compound  space group  method  result
anhydrite (CaSO4)  Cmcm  HSE06  calculated least direct gap 8.60 eV
hexagonal K2LiP  P6_3/mmc  HSE06  calculated least direct gap 1.35 eV
tetragonal Li2MgSiSe4  I-4  r2SCAN+rVV10  calculated least direct gap 3.31 eV
triclinic MgFeF6  P-1  r2SCANh  calculated least direct gap 1.75 eV; density 3.38 g/cm³
monoclinic SrCdSi2O6  C2/c  HSE06  calculated least direct gap 5.60 eV
monoclinic Rb2Ag2Ni(CN)4  C2/m  HSE06  calculated least direct gap 0.86 eV
Mg2NiCo2O5  I4/mmm  r2SCAN+U  calculated least direct gap 3.08 eV
tetragonal Ra2TiPoO6  I4mm  r2SCANh  calculated least direct gap 3.78 eV; density 8.60 g/cm³; energy above competing phases -1 meV/atom